Simulation summary

Compound & System & Theory & Remark & Electric quadrupole coupling constant C_Q of the O-17 nucleus [MHz] \\
\hline
a-InGaZnO (In:Ga:Zn = 3:2:1) & O atom (bonded to 2 In and 2 Ga; 3.96 Å from the defect) at an O vacancy holding one H (charge +1; as H on metal; the missing O was bonded to 2 In and 1 Ga; nearest metals In at 1.9 Å, In at 2.1 Å, Ga at 2.7 Å, Ga at 3.1 Å and Ga at 3.4 Å) & LAK on r²SCAN geometries & such values missed their lab check; a learned potential made the glass & -2.11 \\
a-InGaZnO (In:Ga:Zn = 2:3:1) & O atom (bonded to 4 In at 2.10 to 2.24 Å), defect-free, melt-quenched sample 5 & HSE06 on r²SCAN geometries & such values missed their lab check; a learned potential made the glass & -1.47 \\